Task: estimate the ωB97M-V/SMD//B3LYP-D4 with no outer waters and a literature proton hydration energy result for [Fe(OH)(H2O)5]⁺ = [Fe(OH)2(H2O)3] + H2O + H⁺ (aqueous) (remark: this method missed its lab check; the method's mean absolute error on like measurements is 4.1 log units).
Answer: acid ionization constant (pK_a) at 25 °C 9.3 and standard Gibbs free energy of reaction at 25 °C 53.0 kJ/mol

Q: What does RPBE ΔSCF on r²SCAN+rVV10 geometries give for a Zr atom (bonded to 3 N and 5 C) of intact adsorbed ZrCp(NMe2)3 on adsorbate-free Mo(110) (surface concentration Γ = 0.89 nm⁻²) (remark: not checked against measurements; less sure for a transition metal in a compound)?
A: The core-level Zr 3d5/2 binding-energy shift (relative to Zr bonded to 3 N and 5 C in gaseous ZrCp(NMe2)3, after adding the adsorbate-free surface's work function) is -0.59 eV.